| crystal | space group | system | experiment | functional | remark | result |
|---|---|---|---|---|---|---|
| Fe3CoNi2 | Pmmm | - | - | GGA-PBE | - | electronic DOS in a window of about ±0.2 eV centered on the Fermi energy 0.883 states/eV per atom; spin polarization around the Fermi energy -58.40 %; largest local spin magnetic moment μ_spin 2.651 Bohr magnetons |
| Ag5Cu2Al5 | P3m1 | lattice parameters set to Ag5Cu2In5 values | - | rev-vdW-DF2 | doubtful: a control may not isolate what it is meant to, or may not be quite as described | average nearest-neighbor distance ⟨d_NN⟩ 2.724 Å; average distance from the Al site to its first coordination shell 2.987 Å |
| GeSi2N4 | Cc | -0.5% (010) biaxial strain | - | rVV10 | - | computed bandgap 3.08 eV |
| ordered SrHf0.5Zr0.5O3 | P4/mmm | - | - | revTPSS | doubtful: it includes the strain energy of another functional's geometry | enthalpy of formation -3.34 eV per atom |
| ordered Hf0.5Zr0.5N | P-3m1 | P-3m1 configuration, 12% heteroatomic pairs | - | GGA-PBEsol | doubtful: it includes the strain energy of another functional's geometry | configurational energy (P3m1 ordering taken as zero) 1.263 meV atom⁻¹ |
| MoW2 | P-3m1 | - | - | GGA-PBE | - | electronic DOS in a window of about ±0.2 eV centered on the Fermi energy 0.490 states/eV per atom; Fermi velocity averaged over the Fermi surface 8.017 10⁵ m/s |
| NbO2 | P4_2/mnm | lattice parameters set to VO2 values | - | GGA-PBE | - | average nearest-neighbor distance ⟨d_NN⟩ 1.891 Å; mean distance between the niobium site and the 6 closest atoms 1.939 Å |
| ordered Ta0.5Nb0.5P | Imm2 | Imm2 configuration, 33% heteroatomic pairs | - | LDA | - | cell volume per atom 15.3 Å³/atom |
| perovskite KMgF3 | Pm-3m | under uniaxial strain of +3% in the [110] direction, other dimensions fixed | - | GGA-PBEsol | - | E(ε) − E(0) 3.825 meV atom⁻¹; axial stress under uniaxial loading (tensile positive) 3.752 GPa |
| zinc-blende AlAs | F-43m | - | band gap = 2.15 eV (zincblende, 300 K, indirect) | GGA-PBEsol | - | computed bandgap 1.34 eV |
| ZnTe | Cmcm | on the lattice of MnTe | - | GGA-PBE | doubtful | electronic DOS in a window of about ±0.4 eV centered on the Fermi energy 0.238 states/eV per atom |
| orthorhombic Cu2GeSe3 | - | +1% (001) biaxial strain | - | r²SCAN | - | electronic DOS in a window of about ±0.2 eV centered on the Fermi energy 0.138 states/eV per atom |
| ordered Ta0.5Nb0.5WS2Se2 | P-6m2 | - | - | r2SCAN+rVV10 | - | computed bandgap 0.00 eV |
| SnZrO3 | R3m | - | - | r²SCAN | - | lowest optical-branch frequency at the BZ center (negative for an imaginary mode) 149.9 1/cm; mean electronic dielectric constant ε_∞ 5.330; long-wavelength index of refraction (isotropic average) 2.309; birefringence (n_e − n_o) -0.107 |
| cubic CsSnBr3 | Pm-3m | +1% uniaxial strain along [110] | - | GGA-PBE | without LO-TO splitting | highest phonon wavenumber at q = 0 (without LO–TO splitting) 42 1/cm |
| rock-salt ZrN | Fm-3m | - | density = 7.3 g/cm³ (cubic, 293 K), a = 4.57 Å (face-centred cubic, powder, X-ray diffraction) | LDA | - | density 7.619 g/cc; average nearest-neighbor distance ⟨d_NN⟩ 2.255 Å; unit cell dimension a 4.510 Å; mean distance between the nitrogen site and the 6 closest atoms 2.255 Å |
| ReSeS | - | sheet | - | r²SCAN | doubtful | WF 4.30 eV |
| ordered PtGe0.25Si0.75 | Pm | uniaxial [010] strain of -1.5% | - | MACE-MPA-0 (machine-learned potential) | - | E(ε) − E(0) 1.426 meV atom⁻¹; axial stress under uniaxial loading (tensile positive) -1.955 GPa |
| TiHf2S4Se2 | - | sheet | - | GGA-PBE | - | enthalpy of formation -1.40 eV per atom |
| TiTa2Nb2Ru5 | P4/mmm | -1.5% (001) biaxial strain | - | r²SCAN | - | computed bandgap 0.00 eV |
| CoNiGeSi | P2_1 | uniaxial [010] strain of +2% | - | GGA-PBE | - | electronic DOS in a window of about ±0.2 eV centered on the Fermi energy 0.461 states/eV per atom |
| SrPbTi2O6 | P4/mmm | - | - | HSEsol | - | computed min. direct gap 3.265 eV |
| Cd2SSe | - | sheet | - | GGA-PBE | - | in-plane ⟨Y_2D⟩ 57.58 N/m |
| Pb3ZrTi2O9 | Cm | - | - | LAK | doubtful: it includes the strain energy of another functional's geometry | enthalpy of formation -2.69 eV per atom |
| ordered CuInS0.5Se1.5 | C2 | - | CuInS0.5Se1.5 (alloy, I-42d): band gap = 1.0 eV (film, spray pyrolysis) | HSE06 | - | computed bandgap 0.58 eV |
| ordered Sc0.5Ga0.5N | R-3m | - | - | GGA-PBEsol | - | C33 451.2 GPa; C44 114.1 GPa |
| MoGeSi | I4mm | +3% equibiaxial strain in (001), other strain components zero | - | GGA-PBEsol | - | average nearest-neighbor distance ⟨d_NN⟩ 2.629 Å; d_min(Si–first shell) 2.610 Å; longest center-to-vertex distance in the Si coordination polyhedron 2.746 Å |
| bcc Cs | - | -3% (111) biaxial strain | - | PBE+SOC | doubtful | E(ε) − E(0) 5.671 meV atom⁻¹ |
| Li6MnNi2O6 | C2/c | - | - | PBE+U | - | cell volume per atom 9.2 Å³/atom |
| CoPt2RuSi4 | Pm | - | - | r²SCAN | - | unit cell dimension a 5.430 Å; lattice parameter b 3.317 Å; unit cell dimension c 6.130 Å; density 9.964 g/cc; average nearest-neighbor distance ⟨d_NN⟩ 2.348 Å; lattice angle β of the conventional cell 90.61 deg |
| Ti4CdAlC2 | P-6m2 | +0.8% (10-10) biaxial strain | - | GGA-PBEsol | - | electronic DOS in a window of about ±0.2 eV centered on the Fermi energy 0.528 states/eV per atom; E(ε) − E(0) 1.502 meV atom⁻¹; mean in-plane stress (negative in compression) 2.265 GPa |
| ZrTaN2 | P-6m2 | - | - | GGA-PBE | without LO-TO splitting | highest phonon wavenumber at q = 0 (without LO–TO splitting) 639 1/cm |